Computed values

Crystal  Symmetry  Case  Functional  Remark  Result
monoclinic Sn2Ga2Ni3  No. 8  +2% axial strain in the [100] direction  DFT-PBE  -  density of states within about 0.2 eV of the Fermi level 0.478 states/eV per atom; energy relative to the unstrained cell 1.556 meV/atom; uniaxial stress, positive in tension 1.894 GPa
cubic RhNiMo6  No. 200  +1% equibiaxial strain in (110)  DFT-PBE  -  density of states within about 0.2 eV of the Fermi level 1.265 states/eV per atom; energy relative to the unstrained cell 3.252 meV/atom; mean in-plane stress, positive in tension 3.611 GPa
orthorhombic NiPdPtFe  No. 47  +1.5% equibiaxial strain in (010)  WC  -  density of states within about 0.2 eV of the Fermi level 0.877 states/eV per atom; mean Fermi velocity 3.230 10⁵ m/s; spin polarisation near the Fermi level -54.91 %; largest spin moment on one atom 3.087 μB; energy relative to the unstrained cell 4.665 meV/atom; mean in-plane stress, positive in tension 3.728 GPa
hexagonal Cr2SbTe  No. 187  -2.4% equibiaxial strain in (0001)  AM05  -  density of states within about 0.2 eV of the Fermi level 0.655 states/eV per atom; mean Fermi velocity 3.799 10⁵ m/s; spin polarisation near the Fermi level 23.00 %; largest spin moment on one atom 2.812 μB; energy relative to the unstrained cell 11.50 meV/atom; mean in-plane stress, positive in tension -3.880 GPa
TaWS2Se2  P3m1  -  PBE+D3(BJ)  -  density of states within about 0.2 eV of the Fermi level 0.427 states/eV per atom; Drude plasma energy (mean over directions) 2.121 eV; Drude plasma energy (in the basal plane) 2.524 eV; Drude plasma energy (along c) 0.868 eV; resistivity times mean free path, ρλ (mean over directions) 30.12 10⁻¹⁶ Ω m²; resistivity times mean free path, ρλ (in the basal plane) 21.04 10⁻¹⁶ Ω m²
orthorhombic V2SiGe3  No. 38  -  RPBE  -  density of states within about 0.2 eV of the Fermi level 0.464 states/eV per atom
trigonal Al2Cu2Ag2Au3  No. 156  at 3 gigapascals  DFT-PBEsol  -  density of states within about 0.2 eV of the Fermi level 0.276 states/eV per atom
monoclinic NiPt2RuSi4  No. 6  -  revTPSS  -  density of states within about 0.2 eV of the Fermi level 0.361 states/eV per atom
trigonal hafnium monocarbide  No. 156  -  DFT (LDA)  -  density of states within about 0.2 eV of the Fermi level 0.368 states/eV per atom
trigonal Ir2Ru  No. 164  -  DFT (LDA)  -  density of states within about 0.2 eV of the Fermi level 0.915 states/eV per atom; mean Fermi velocity 6.355 10⁵ m/s
MnP-type chromium monophosphide  -  -  LDA (VWN)  -  density of states within about 0.2 eV of the Fermi level 0.826 states/eV per atom
trigonal Fe2Ti4CN  No. 164  -  DFT-r2SCAN  -  density of states within about 0.2 eV of the Fermi level 0.528 states/eV per atom; spin polarisation near the Fermi level -1.90 %; largest spin moment on one atom 1.893 μB
trigonal SnZnAu2O4  No. 164  -  DFT (LDA)  -  density of states within about 0.2 eV of the Fermi level 0.640 states/eV per atom
Ir3Pt  Cmmm  +1.6% uniaxial strain along [100]  DFT-PBE  -  density of states within about 0.2 eV of the Fermi level 1.308 states/eV per atom; energy relative to the unstrained cell 5.069 meV/atom; uniaxial stress, positive in tension 6.502 GPa
γ-CuTi-type AgZr  -  -  DFT (LDA)  -  density of states within about 0.2 eV of the Fermi level 0.552 states/eV per atom; mean Fermi velocity 5.054 10⁵ m/s
monoclinic Sn5C3  No. 8  -  DFT-PBEsol  -  density of states within about 0.2 eV of the Fermi level 0.233 states/eV per atom
FeCoNi2  R-3m  -0.5% biaxial strain in the (0001) plane  LDA (VWN)  -  density of states within about 0.2 eV of the Fermi level 1.129 states/eV per atom; mean Fermi velocity 2.941 10⁵ m/s; spin polarisation near the Fermi level -56.49 %; largest spin moment on one atom 2.203 μB
Cd3GeSSe2Te  -  sheet  DFT-PBE  -  density of states within about 0.2 eV of the Fermi level 0.196 states/eV per atom
hexagonal ReMoSe4  No. 187  same cell size and shape as MoReS4  r2SCAN+rVV10  -  density of states within about 0.2 eV of the Fermi level 0.473 states/eV per atom
rhombohedral Nb4ZrC2N3  No. 160  -  DFT (LDA)  -  density of states within about 0.2 eV of the Fermi level 0.405 states/eV per atom
Si2CGe  P-4m2  +1% biaxial strain in the (001) plane  PBE+D3(BJ)  -  density of states within about 0.2 eV of the Fermi level 0.179 states/eV per atom; energy relative to the unstrained cell 1.931 meV/atom; mean in-plane stress, positive in tension 1.946 GPa
trigonal NbWS3Se  No. 156  -  PBE+D3(BJ)  -  density of states within about 0.2 eV of the Fermi level 0.450 states/eV per atom
tetragonal WCu  No. 123  -  WC  -  density of states within about 0.2 eV of the Fermi level 0.782 states/eV per atom; mean Fermi velocity 5.052 10⁵ m/s
orthorhombic TiSnPb2Se6  No. 25  -  r2SCAN+rVV10  -  density of states within about 0.2 eV of the Fermi level 0.119 states/eV per atom
rock-salt ZrN  Fm-3m  +2% uniaxial strain along [111]  WC  -  density of states within about 0.2 eV of the Fermi level 0.327 states/eV per atom; mean Fermi velocity 10.11 10⁵ m/s
cubic ScNi  No. 221  +3% equibiaxial strain in (001)  MS2  doubtful: the k-mesh, or the interpolation on it, may be too coarse  density of states within about 0.2 eV of the Fermi level 0.699 states/eV per atom
SrTaP2Cl  Ima2  -  DFT-r2SCAN  -  density of states within about 0.2 eV of the Fermi level 0.170 states/eV per atom
trigonal Pb2TiC3  No. 156  -  TPSS  -  density of states within about 0.2 eV of the Fermi level 0.569 states/eV per atom
monoclinic NbTaSe5  No. 6  -  DFT-PBE  -  density of states within about 0.2 eV of the Fermi level 0.628 states/eV per atom
C7Sn  P3m1  -  revPBE  -  density of states within about 0.2 eV of the Fermi level 0.135 states/eV per atom
PtRu3GeSi3  Pm  -  DFT-PBE  -  density of states within about 0.2 eV of the Fermi level 0.497 states/eV per atom
orthorhombic MoWGeSi3  No. 38  -  WC  doubtful  density of states within about 0.2 eV of the Fermi level 0.116 states/eV per atom